[DD-PBE0 on HSE06 geometries] 4H-silicon carbide (P6_3mc, #186), complex of a substitutional Be impurity at the Si site and a substitutional vanadium impurity at the Si site, 4H polytype, charge 0, spin 1/2, on the hexagonal site of Si and the quasi-cubic site of Si, about C1 symmetry, nucleus: C with 3 Si at 1.86 Å, with the most spin: carbon-13 contact hyperfine coupling = 57.9 MHz, b(¹³C) (where A∥ = a + 2b) = 47.4 MHz, spin density integrated over the atom's Voronoi cell = 0.510 electrons
[HSE06 hybrid DFT] cubic diamond (carbon), substitutional Ni, charge 0, spin 1, about C3v symmetry, nucleus: C with 4 C at 1.51 to 1.55 Å, 2.61 Å from the atom with the most spin, mean of 3 alike: carbon-13 contact hyperfine coupling = 3.86 MHz, b(¹³C) (where A∥ = a + 2b) = 0.87 MHz, spin density integrated over the atom's Voronoi cell = 0.010 electrons, site-projected net spin of s character (PAW sphere) = 0.001 electrons, p-projected spin magnetization within the atom's PAW sphere = 0.006 electrons